Q: What does PBEsol give for orthorhombic KCNS?
A: The calculated band gap is 3.9 eV.

Task: estimate the PET-OMat-S (machine-learned potential) result for the Nb$_2$CP MAX phase (11$\bar{2}$0) surface (slab thickness = 6.5 Å).
Answer: surface energy 2.2 J/m²

Task: estimate the PBEsol result for a neutral S vacancy in Nb2SC MAX phase (P63/mmc) (32-atom cell).
Answer: density of states within about 0.4 eV of the Fermi level 0.451 states/eV per atom

Q: What does r²SCAN give for TiTaSi$_4$ (#22) (remark: doubtful: it includes the strain energy of another functional's geometry)?
A: The energy of formation is -0.5 eV per atom.